Relaxed structures from a DFT study of the reaction H2* + I* → HI* + H* on Al-terminated Al3Ta(110) precovered with 6.5 I per nm²

They can include metastable forms and reference structures, such as a clean host or a free molecule. Learned potentials proposed many of the starting structures, and made any amorphous part.

A slab (Al66I9Ta18), relaxed in rev-vdW-DF2 with the first 48 atoms held:
93
Lattice="10.8783 0 0 -2.7196 12.8247 0 0 0 27.5" pbc="T T F"
Al 1.36 2.138 6
Al 4.079 2.138 6
Al 6.799 2.138 6
Al 9.518 2.138 6
Al -1.36 6.412 6
Al 1.36 6.412 6
Al 4.079 6.412 6
Al 6.799 6.412 6
Al -1.36 10.687 6
Al 1.36 10.687 6
Al 4.079 10.687 6
Al 6.799 10.687 6
Al 0 0 7.36
Ta 2.72 0 7.36
Al 5.439 0 7.36
Ta 8.159 0 7.36
Ta 0 4.275 7.36
Al 2.72 4.275 7.36
Ta 5.439 4.275 7.36
Al 8.159 4.275 7.36
Al 0 8.55 7.36
Ta 2.72 8.55 7.36
Al 5.439 8.55 7.36
Ta 8.159 8.55 7.36
Al 1.36 2.138 8.72
Al 4.079 2.138 8.72
Al 6.799 2.138 8.72
Al 9.518 2.138 8.72
Al -1.36 6.412 8.72
Al 1.36 6.412 8.72
Al 4.079 6.412 8.72
Al 6.799 6.412 8.72
Al -1.36 10.687 8.72
Al 1.36 10.687 8.72
Al 4.079 10.687 8.72
Al 6.799 10.687 8.72
Ta 0 0 10.079
Al 2.72 0 10.079
Ta 5.439 0 10.079
Al 8.159 0 10.079
Al 0 4.275 10.079
Ta 2.72 4.275 10.079
Al 5.439 4.275 10.079
Ta 8.159 4.275 10.079
Ta 0 8.55 10.079
Al 2.72 8.55 10.079
Ta 5.439 8.55 10.079
Al 8.159 8.55 10.079
Al 1.354 2.142 11.386
Al 9.521 2.146 11.421
Al 4.061 2.166 11.429
Al 6.811 2.152 11.424
Al 1.356 6.409 11.448
Al 4.088 6.423 11.425
Al 9.505 6.386 11.426
Al -1.343 10.659 11.42
Al 1.362 10.674 11.447
Al 4.072 10.692 11.403
Al 6.809 10.678 11.438
Al 6.8 6.4 11.461
Ta 8.17 8.528 12.712
Ta 2.722 8.569 12.701
Ta 0.004 12.773 12.732
Ta 5.447 12.806 12.684
Ta 0.001 4.276 12.867
Ta 5.419 4.304 12.898
Al 2.71 4.326 12.952
Al 8.137 4.266 13.041
Al 0.012 8.553 12.97
Al 5.453 8.614 12.96
Al 2.738 12.745 12.971
Al 8.152 12.734 12.979
Al 1.466 1.987 13.963
Al 4.082 1.99 14.06
Al 6.805 2.006 14.142
Al 9.45 1.975 14.079
Al -1.345 6.482 14.14
Al 4.042 6.539 14.112
Al -1.394 10.649 14.137
Al 4.12 10.681 14.11
Al 1.387 6.505 14.238
Al 6.801 10.68 14.237
Al 6.816 6.538 14.281
Al 1.366 10.634 14.29
I 0.207 3.269 15.888
I 4.436 3.815 15.947
I 5.132 7.484 16.387
I 8.524 5.935 16.535
I -0.433 10.003 16.487
I 3.081 11.204 16.488
I 7.577 1.932 16.642
I 6.911 11.157 16.788
I 1.46 6.617 16.852
